First-principles data

Task: estimate the GGA-PBEsol result for a neutral Ge vacancy (next to 6 Co and 3 Mn) in MnCoGe (P31m) (27-atom cell, from the pure elements).
Answer: defect formation energy 2.3 eV

Q: What does DFT-LDA give for a (001) slab of monoclinic IrAsTe (P2$_{1}$/c) (9.3 Å film)?
A: The ionization potential is 4.9 eV.